When CoAl2 (space group P-3m1) is calculated with PET-OMat-S (machine-learned potential) (remark: without LO-TO splitting), the ω_max(Γ) is 344 cm^-1.
We ran DFT (PBE) on a sheet of Ge2Se3S (remark: doubtful) and found that its work function is 5.76 eV.
We ran DFT (PBE) on Li2MgSnGe2 (space group R3m) (biaxial ε_∥ = +1.6%, (0001) plane) and found that its atomic volume is 22.0 A^3/atom.
When Rb2KMnF6 (space group I4/mmm) is calculated with DFT (r2SCAN), the highest spin moment of any atom is 3.730 μ_B.
We ran DFT (PBEsol) on YScInN3 (space group P3m1) (biaxial ε_∥ = +0.8%, (10-10) plane) (remark: without LO-TO splitting) and found that its ω_max(Γ) is 580 cm^-1.
We ran DFT (PBE) on AuLi3 (space group P4/mmm) (remark: doubtful) and found that its DOS within ~0.2 eV of E_F is 0.338 states/eV per atom and its mean Fermi velocity ⟨v_F⟩ is 8.311 10⁵ m/s.
When Ti2SiGe (space group Pmmm) is calculated with DFT (PBE) (remark: without LO-TO splitting), the ω_max(Γ) is 354 cm^-1.
When GaLuO3 (space group Cm) is calculated with MACE-MPA-0+D3(BJ) (machine-learned potential) (remark: doubtful: the cells may differ in a second way, such as a distortion that only some of them made, so their differences needn't come from the stated change), the arithmetic mean of the Voigt and Reuss shear moduli is 78.09 GPa, the E_Hill is 203.9 GPa, the ν (Hill average) is 0.306, the longitudinal wave velocity of the polycrystalline aggregate is 5.714 km s⁻¹, the isotropic aggregate V_S is 3.023 km s⁻¹ and the θ_D from the mean sound velocity is 447.3 K.
When CoNiI4 (space group C2/m) (biaxial ε_∥ = +1%, (100) plane) is calculated with vdW-DF-C09, the DOS within ~0.2 eV of E_F is 0.835 states/eV per atom, the spin polarization around the Fermi energy is 33.64 % and the highest spin moment of any atom is 1.145 μ_B.
We ran r²SCAN+rVV10 on La2Ni2Ga3Al (space group Amm2) (biaxial ε_∥ = -3%, (010) plane) and found that its theoretical bandgap energy is 0.00 eV.
We ran DFT (PBEsol) on Ba2SrO3 (space group P-3m1) and found that its m_e* is 0.48 m₀.
When Nb4GeC3 (space group P-43m) is calculated with DFT (r2SCAN), the atomic volume is 16.3 A^3/atom.